Calculated properties

r²SCAN gives La on Hf's site in a stack of monoclinic HfO2(010) between TiN(001) electrodes with 3.7 more O per nm² (5.9 Å from the electrode's outer plane at interface 1, in the monoclinic HfO2, at a site bonded to 7 O, 9.4×10¹³ per cm²) (remark: one site in one model) a charge state at the electrode's Fermi level of -1 e, a number of Bader electrons that the electrode gains from the defect of -0.40, a Bader charge of the La atom of 2.13 e and a length of the La atom's shortest bond, to O of 2.210 Å.